DFT results

Compound & Symmetry & Case & Theory & Remark & Result \\
\hline
CmO2 & Fm-3m & -1.5% biaxial strain in the (111) plane & r2SCAN & - & largest spin moment on one atom 5.944 μB; energy relative to the unstrained cell 4.084 meV/atom; mean in-plane stress, positive in tension -3.350 GPa \\
C12H16CdN2S8 & C2/m & -1.6% isotropic strain within the (010) plane & DSH & - & theoretical band gap 3.6 eV \\
HfZrSn2S8 & C2/m & - & r2SCAN & - & mean electron effective mass 0.25 electron masses \\
CaY2O4 & Fd-3m & - & r2SCAN & - & Poisson's ratio (Hill average) 0.319; longitudinal speed of sound in a polycrystal 6.638 km/s; transverse speed of sound in a polycrystal 3.421 km/s; elastic Debye temperature 454.5 K \\
La3RhSe2 & I4/mmm & - & AM05 & - & theoretical band gap 0.0 eV \\
C10H10Br2N2 & P-1 & - & HISS & - & theoretical band gap 2.5 eV \\
Na2AlBO4 & I-4 & - & PBEsol & - & shear modulus (Hill average) 56.88 GPa; Young's modulus (Hill average) 144.7 GPa; elastic constant C11 222.5 GPa; elastic constant C12 42.60 GPa; elastic constant C13 84.29 GPa \\
Pd2CuSn & P4/mmm & at p = 6 GPa & vdW-DF3-opt1 & - & lowest optical phonon at the zone centre (negative if imaginary) 106.5 cm⁻¹ \\
Co2Pt2Cu3 & C2/m & - & PBEsol & - & longitudinal speed of sound in a polycrystal 4.799 km/s; transverse speed of sound in a polycrystal 2.383 km/s; elastic Debye temperature 344.4 K \\
Na2AgP & Cmcm & - & r2SCAN & - & mean electron effective mass 0.29 electron masses \\
Ni2Pd5 & C2/m & - & EAM (force field) & - & volume 14 Å³ per atom \\
ordered ZrS1.5Se0.5 & Fmm2 & - & rVV10 & - & lattice constant a 6.253 Å; lattice constant b 9.365 Å; lattice constant c 8.009 Å; density 5.064 g/cm³; mean distance to the nearest neighbour 2.561 Å; shortest distance from Se to its first shell of neighbours 2.398 Å \\
HfV2CrC4 & R3m & - & PBEsol & - & net magnetic moment 0.1 μB per atom \\
ordered Hf0.125Zr0.875 & Immm & ε_biax = +2.4% in the (100) plane, all other strains zero & r2SCAN & - & theoretical band gap 0.0 eV \\
C3H20N4O10 & Fmm2 & at p = 4 GPa & rVV10 & without LO-TO splitting & highest zone-center phonon frequency 3373 cm⁻¹ \\
VMoF6 & R-3 & - & HSE12s & - & net magnetic moment 0.6 μB per atom \\